Computed values

Crystal & Space group & Case & Theory & Result \\
\hline
WSiC$_2$ & P3m1, trigonal & ε = +1% along [11$\bar{2}$0], all other strain components zero & PBEsol & mean distance to the nearest neighbour 1.938 Å; shortest distance from C to its first shell of neighbours 1.889 Å; longest distance from C to its first shell of neighbours 2.099 Å \\
MgCdSn$_2$O$_6$ & Pmn2$_1$, orthorhombic & under biaxial strain of +1.5% in the (001) plane & PBEsol & volume 11.8 Å³/atom \\